[DD-PBE0 on HSE06 geometries] monoclinic hafnium dioxide (#14), Y_{Hf}-Nb_{Hf} pair, charge state -1, total spin 1/2, approximate point group C1: total net spin on hafnium atoms = 0.04 electrons, total net spin on niobium atoms = 0.76 electrons, total net spin on oxygen atoms = 0.20 electrons, total net spin on yttrium atoms = 0.00 electrons
[DD-PBE0 on HSE06 geometries] ordered Hf0.5Zr0.5O2 (#7), W_{Hf}-Mg_{Hf} pair, polar orthorhombic, layer-by-layer Hf/Zr ordering on (001), defect charge -1, total spin 1/2, defect point group ≈ C1: total net spin on hafnium atoms = 0.01 electrons, total net spin on magnesium atoms = 0.00 electrons, total net spin on oxygen atoms = 0.21 electrons, total net spin on tungsten atoms = 0.74 electrons, total net spin on zirconium atoms = 0.04 electrons